At the r2SCAN meta-GGA level, the (011) surface plane of Zr2PtSi2 (Immm, No. 71) shows a work function φ of 3.90 eV. According to r2SCAN meta-GGA, the (10-10) surface plane of Ti2Si (P-62m, No. 189) has a work function φ of 3.96 eV.